formula & symmetry & method & remark & result \\
\hline
CdHgS$_3$Zn & P3m1 & Stillinger-Weber (force field) & - & bulk modulus 78 GPa \\
BiSSb$_3$Se$_5$ & Pm & PBEsol0 & doubtful: it includes the strain energy of another functional's geometry & energy of mixing from BiSb3Se6 and BiSb3S6 in the Cm structure 4.321 meV/atom \\